| crystal | symmetry | system | functional | result |
|---|---|---|---|---|
| polar orthorhombic HfO2 | Pca2_1 | pair made of a silicon-on-hafnium substitution and a titanium-on-hafnium substitution, C1-symmetric defect with net charge 0 | r2SCAN | average distance between the defect Si atom and 3 neighboring O atoms 1.740 angstrom; net spin magnetic moment 0 μB |
| alpha-Al2O3 | R-3c | pair made of a silicon-on-aluminum substitution and a zirconium-on-aluminum substitution, C3-symmetric defect with net charge 0 | RPBE at r2SCAN's lattice | average distance between the defect Si atom and 3 neighboring O atoms 1.729 angstrom |